Calculated properties

compound, space group, case, functional, remark, total reaction energy per atom removed [eV]
β-ZrF4(100) with one added ZrF4 unit, -, "reaction Zr* + 4 F* + 3 SiI4(g) → ZrFI3(g) + 3 SiFI3(g) at the added Zr atom (originally bonded to 6 F), 1.54 nm² cell", rev-vdW-DF2//r2SCAN+rVV10, r2SCAN+rVV10 missed its lab check on which materials etch, 0.87
bulk NiO crystal, Fm-3m, etch reaction NiO(s) + 2 HCl(g) + 2 NH3(g) → NiCl2(NH3)2(g) + H2O(g), r2SCAN+rVV10, another spin state is close in energy, -1.38
MgF2(110), -, "reaction Mg* + 2 F* + 2 CH3SH(g) → Mg vacancy + Mg(SCH3)2(g) + 2 HF(g) at a top Mg atom (originally bonded to 5 F), 1.58 nm² cell", r2SCAN+rVV10, this method missed its lab check on which materials etch, 7.63
clean bixbyite Y₂O₃(111), -, "reaction Y* + 3 CH3SH(g) → Y vacancy holding 3 H + Y(SCH3)3(g) at a top Y atom (originally bonded to 5 O), simulation cell with a 1.94 nm² cross-section parallel to the surface", rev-vdW-DF2//r2SCAN+rVV10, r2SCAN+rVV10 missed its lab check on which materials etch, 2.44
α-AlF₃(011̄2) at its sixfold-coordinated site, -, "reaction Al* + 3 F* + 2 HNMe2(g) → Al vacancy + AlF(NMe2)2(g) + 2 HF(g) at a top Al atom (originally bonded to 6 F), simulation cell with a 1.92 nm² cross-section parallel to the surface", HSE06-D3(BJ)//r2SCAN+rVV10, r2SCAN+rVV10 missed its lab check on which materials etch, 7.18
α-PdCl₂ (110) surface, -, "reaction Pd* + 2 Cl* + 2 N2H4(g) → Pd vacancy + PdCl2(N2H4)2(g) at a top Pd atom (originally bonded to 4 Cl), simulation cell with a 1.55 nm² cross-section parallel to the surface", rev-vdW-DF2//r2SCAN+rVV10, not checked against measurements, 0.69
(101̄0) surface of LaCl₃, -, "reaction La* + 3 Cl* + N2H4(g) → La vacancy + LaCl3(N2H4)(g) at a top La atom (originally bonded to 8 Cl), simulation cell with a 1.96 nm² cross-section parallel to the surface", rev-vdW-DF2//r2SCAN+rVV10, not checked against measurements, 3.25
pristine hexagonal La₂O₃(0001), -, "reaction La* + 3 HCl(g) + PMe3(g) → La vacancy holding 3 H + LaCl3(PMe3)(g) at a top La atom (originally bonded to 6 O), simulation cell with a 1.20 nm² cross-section parallel to the surface", ωB97M-V//r2SCAN+rVV10, not checked against measurements, -2.15
fivefold site on the (100) surface of ScF₃, -, "reaction Sc* + 3 F* + 2 CH3CN(g) → Sc vacancy + ScF3(CH3CN)2(g) at a top Sc atom (originally bonded to 5 F), simulation cell with a 1.62 nm² cross-section parallel to the surface", RPBE//r2SCAN+rVV10, not checked against measurements; includes a rearrangement of the surface; the vacancy's form may be peculiar to r2SCAN+rVV10, 3.22
(111) surface of CdF₂, -, "reaction Cd* + 2 F* + TMEDA(g) → Cd vacancy + CdF2(TMEDA)(g) (TMEDA = tetramethylethylenediamine) at a top Cd atom (originally bonded to 7 F), simulation cell with a 1.50 nm² cross-section parallel to the surface", ωB97M-V//r2SCAN+rVV10, not checked against measurements, 3.09
"fluorinated monoclinic HfO2(-111), with 18.3 F per nm²", -, "reaction Hf* + 4 F* + 2 H2O(g) → Hf vacancy + HfF2(OH)2(g) + 2 HF(g) at a top Hf atom (originally bonded to 6 F; already out on the surface, 6.3 Å from its lattice site), in a rebuilt form of the surface, 1.31 nm² cell", HSE06-D3(BJ)//r2SCAN+rVV10, "r2SCAN+rVV10 missed its lab check on which materials etch; the surface has many rebuilt forms, and lower ones may exist; the surface is metastable, as it has a lower form", 3.42
(110) surface of CuCl, -, "reaction Cu* + Cl* + 2 SMe2(g) → Cu vacancy + CuCl(SMe2)2(g) at a top Cu atom (originally bonded to 3 Cl), simulation cell with a 1.60 nm² cross-section parallel to the surface", r2SCAN+rVV10, "not checked against measurements; the whole slab distorted, so it may not be the real surface", 0.24